Computed values

compound	system	theory	remark	result
a 3-atom Zn cluster on bare α-Al2O3(0001)	unreacted with the surface	r2SCAN+rVV10	this method missed its lab check; the flat form isn't level	energy of the heaped or upright form less the flat-lying form 0.22 eV
surface decomposition of Si3H8* to SiH3SiHSiH3* + H* on the Si termination of tetragonal-phase WSi2(112)	-	optB88-vdW//rev-vdW-DF2	not checked against measurements	ΔEr (each adsorbed species calculated separately) -1.30 eV
Si at the Σ7 (321)[-111] symmetric tilt grain boundary in bcc Mo	one solute atom per 0.93 nm²	RPBE	the same calculation in r2SCAN missed its lab check	solute segregation energy to the lowest-energy site from a substitutional site in bulk Mo (negative if bound) -0.91 eV
isolated neutral N–Br atom pair	head-on approach along the lowest potential curve found, at the stated c.m. energy	scalar-relativistic LDA	not checked against measurements	classical turning point at 1000 eV 0.3979 angstrom; classical turning point at 3000 eV 0.2515 angstrom
hydroxylated monoclinic ZrO2(-111), with 4.5 bridging OH per nm²	C atom (bonded to 3 F and C; one of 2 alike) of intact adsorbed hexafluoroacetylacetone (enol), coverage 0.75 per nm²	r2SCAN ΔSCF on r2SCAN+rVV10 geometries	not checked against measurements; at best metastable, as a reacted form is lower; a bond of the surface opens	ΔBE(C 1s) vs. Hhfac(g) (C bonded to 3 F and C, heavy neighbors at 1.34, 1.34, 1.34, 1.52 Å) -2.25 eV; initial-state part of the C 1s shift (relative to C bonded to 3 F and C in gaseous Hhfac, 1.34, 1.34, 1.34 and 1.52 Å from its heavy neighbours) -1.08 eV; final-state (screening) part of the C 1s shift (relative to C bonded to 3 F and C in gaseous Hhfac, 1.34, 1.34, 1.34 and 1.52 Å from its heavy neighbours) -1.17 eV
gas-phase reaction CHCCHCCHCHO → CHCCCCHCHO + H	-	optB88-vdW//PBE0-D3(BJ)	not checked against measurements	reaction enthalpy at 298 K 313.3 kJ/mol
gaseous SbI3	name: antimony triiodide	CCSD(T)//ωB97X-D3(BJ)	not checked against measurements; probably a little low, as the bonds to iodine come out too short	electron affinity at the fixed neutral geometry 0.92 eV; vertical detachment energy (VDE) of the anion 3.46 eV
methylated amorphous SiO2 (a model of SiOCH), with 2.8 Si-CH3 and 1.4 OH per nm²	reaction O-H* + Ru(EtCp)(NC4H4) → O-Ru(EtCp)* + pyrrole (Ru(EtCp)(NC4H4) = (ethylcyclopentadienyl)(pyrrolyl)ruthenium) at a full inhibitor layer of (dimethylamino)trimethylsilane (bound by SiMe3(NMe2) + H* → SiC3H9* + C2H7N; 0.7 per nm²), 1.45 nm² cell, gas at 10 Pa	transition-state theory on rev-vdW-DF2//r2SCAN+rVV10	not checked against measurements; one patch of a glass that a learned potential made; the slab may have a lower form; with estimated vibrations	Ea for desorption of the gaseous product (Arrhenius, 250 °C) 0.89 eV; log10 k in s⁻¹ for the product desorption step at 250 °C 8.9
TiHF⁺ → TiF⁺ + H (gas phase)	-	ωB97M-V//ωB97X-D3(BJ)	not checked against measurements	fragmentation energy at 0 K 2.07 eV
BOF(OH)2²⁻ (aq)	tetrahedral geometry, singlet state	ωB97M-V/SMD//B3LYP-D4 with no outer waters	-	B-F bond order (Wiberg) 0.54; Wiberg bond order between B and the oxo ligand 1.17; WBI(B–OH) 0.71
Σ79 (10 7 3)[-111] symmetric tilt grain boundary in fcc Cu	-	r2SCAN + Landauer transport	this method missed its lab check	resistance-area product 0.144 fΩ m²; electron reflection coefficient R (mean) 14.2 %; area-normalized Landauer conductance 0.9858 ×10¹⁵ S/m²
CH3CH2CH3 on Al-terminated Al3Ta(110)	-	rev-vdW-DF2	-	ΔZPE of adsorption 0.01 eV; Bader net charge Q_ads -0.07 e; work function shift on adsorption at 1 adsorbate per 1.4 nm² -0.06 eV; maximum harmonic vibrational wavenumber of the adsorbate 3000 cm^-1